First-principles data

LDA predicts that a (11-20) slab of ScZrN2 in #166 (film 11.2 angstroms in thickness) (remark: doubtful: it includes the strain energy of another functional's geometry) has a surface energy of 3.17 J m⁻².

PBEsol predicts that a (110) slab of Sc2ZnAl in #123 (film 7.0 angstroms in thickness) has a surface energy of 1.49 J m⁻².

HSE06 predicts that a (100) slab of RuIn3 in #136 (film 17.5 angstroms in thickness) (remark: doubtful: it includes the strain energy of another functional's geometry) has a surface energy of 1.63 J m⁻².

HSE06 predicts that a (001) slab of lead(II) zirconate in #14 (film 11.3 angstroms in thickness) has a surface energy of 0.51 J m⁻².

r²SCAN predicts that the (001) surface of YNiGeSi in Cmcm (6.0 Å film) has a surface energy of 1.41 J m⁻².

GAM gives the (10-10) surface of La2PtAs2 in P63/mmc (11.3 Å film) (remark: doubtful: it includes the strain energy of another functional's geometry) a surface energy of 0.90 J m⁻².

r2SCAN+D3(BJ)-ATM+SOC predicts that a (11-20) slab of SrPdSb in #187 (film 4.5 angstroms in thickness) (remark: doubtful: it includes the strain energy of another functional's geometry) has a surface energy of 0.99 J m⁻².

HSE06 gives the (100) surface of BaPt2Al2 in P4/nmm (8.9 Å film) (remark: doubtful: it includes the strain energy of another functional's geometry) a surface energy of 0.82 J m⁻².

r2SCAN+rVV10 predicts that a (010) slab of iron pernitride in #58 (film 6.8 angstroms in thickness) has a surface energy of 2.35 J m⁻².

r2SCAN+rVV10 predicts that a (010) slab of lithium monophosphide in #14 (film 7.4 angstroms in thickness) has a surface energy of 0.89 J m⁻².

MACE-MPA-0 (machine-learned potential) predicts that a (100) slab of Sr2Cu3O5 in #65 (film 3.9 angstroms in thickness) has a surface energy of 0.88 J m⁻².

HISS+SOC predicts that a (010) slab of Ca2CdSb2 in #62 (film 6.9 angstroms in thickness) (remark: doubtful: it includes the strain energy of another functional's geometry) has a surface energy of 0.85 J m⁻².

EAM (force field) predicts that the (100) surface of TiPd5Cu2 in I4/mmm (5.9 Å film) has a surface energy of 1.58 J m⁻².

HISS predicts that a (010) slab of Cd3SeTe2 in #9 (film 20.2 angstroms in thickness) (remark: doubtful: it includes the strain energy of another functional's geometry) has a surface energy of 0.31 J m⁻².

SCAN predicts that a (010) slab of LiC2HO2 in #2 (film 4.7 angstroms in thickness) (remark: doubtful: it includes the strain energy of another functional's geometry) has a surface energy of 0.32 J m⁻².

MACE-MPA-0 (machine-learned potential) gives a (010) slab of Ag2TlAsS4 in #23 (film 6.8 angstroms in thickness) a surface energy of 0.12 J m⁻².

SOGGA predicts that a (100) slab of HfNiGe2 in #129 (film 3.8 angstroms in thickness) (remark: doubtful: it includes the strain energy of another functional's geometry) has a surface energy of 1.84 J m⁻².

SOGGA predicts that the (100) surface of Bi2O2S in Pnnm (3.8 Å film) (remark: doubtful: it includes the strain energy of another functional's geometry) has a surface energy of 0.43 J m⁻².

r2SCAN+SOC gives a (001) slab of PtCu2 in #141 (film 16.7 angstroms in thickness) a surface energy of 1.92 J m⁻².

PBEsol predicts that a (100) slab of HfZr5N5 in #12 (film 9.6 angstroms in thickness) has a surface energy of 3.09 J m⁻².

LDA predicts that the (110) surface of CoCu2 in P2/m (8.5 Å film) (remark: doubtful: it includes the strain energy of another functional's geometry) has a surface energy of 2.92 J m⁻².

PET-OMat-S (machine-learned potential) gives a (001) slab of GdVO3 in #62 (film 10.5 angstroms in thickness) (remark: not the ground state) a surface energy of 1.29 J m⁻².

HSEsol predicts that a (110) slab of In2SnBr2I2 in #12 (film 12.4 angstroms in thickness) (remark: doubtful: it includes the strain energy of another functional's geometry) has a surface energy of 0.12 J m⁻².

HSE06 predicts that a (100) slab of Au2AgIn in #119 (film 10.2 angstroms in thickness) (remark: doubtful: it includes the strain energy of another functional's geometry) has a surface energy of 0.88 J m⁻².